Calculated properties

[r²SCAN+U] Ba2CoSbO6 (space group C2/m): highest spin moment in any atom-centred sphere = 2.99 μ_B
[r²SCAN+rVV10] PaIn2CaTe4 (space group #10): highest spin moment in any atom-centred sphere = 1.10 μ_B
[r2SCAN meta-GGA] CrCo3S4 (space group #8): highest spin moment in any atom-centred sphere = 1.96 μ_B
[r²SCAN+U] Mn2CaAsO4 (space group #5): highest spin moment in any atom-centred sphere = 4.07 μ_B, E(best non-AM order) − E(best AM order) = -17 meV per magnetic atom
[r²SCAN+rVV10] NpNa3Sb2Te6 (space group #12): highest spin moment in any atom-centred sphere = 3.84 μ_B